Formula  Symmetry  Theory  Result
Sc2Pt3Cu3  Pmmm  r2SCAN meta-GGA  resistivity–mean free path product along the worst axis 17.6 ×10⁻¹⁶ Ω m²
LaSnGe  Cmcm  r2SCAN meta-GGA  G 15.8 GPa; Young's modulus (Y) 43.4 GPa; Poisson's ratio ν 0.37; ρ 6.74 g/cm^3; B 56.4 GPa; universal elastic anisotropy (A_U) 6.5
LaMg4Ni2  No. 136  r2SCAN meta-GGA  11 component of the elastic stiffness tensor in Voigt notation 91.9 GPa; 12 component of the elastic stiffness tensor in Voigt notation 33.2 GPa; 13 component of the elastic stiffness tensor in Voigt notation 50.4 GPa; 33 component of the elastic stiffness tensor in Voigt notation 59.0 GPa; 44 component of the elastic stiffness tensor in Voigt notation 35.8 GPa; 66 component of the elastic stiffness tensor in Voigt notation 25.0 GPa
Pr2OSe2  No. 14  r2SCAN meta-GGA  formation energy per atom -2.73 eV atom⁻¹